Computed values

Calculations on SrCa2Cd3Se6 in C2 with optB88-vdW (remark: doubtful: it includes the strain energy of another functional's geometry) yield a SrCa5Se6–SrCd5Se6 mixing energy (C2/m endmembers as reference) of 21.00 meV per atom.